Computed values

| compound | symmetry | method | average volume per atom [Å³/atom] |
|---|---|---|---|
| ZnSiPSb | Pmm2 | GGA-PBE | 23.6 |